DFT results

| Formula | Symmetry | System | Functional | Remark | Hf-177 isotropic HFCC [MHz] | ¹⁷⁷Hf anisotropic hyperfine parameter b (A∥ = a + 2b) [MHz] |
|---|---|---|---|---|---|---|
| monoclinic hafnium oxide | No. 14 | Si(Hf)–V(Hf) pair, charge -3, spin 1/2, about C1 symmetry, nucleus: Hf with 7 O at 2.04 to 2.24 Å, 2.21 Å from the atom with the most spin | PBEsol on HSE06 geometries | the isotropic part lacks core polarization | -16.2 | -0.43 |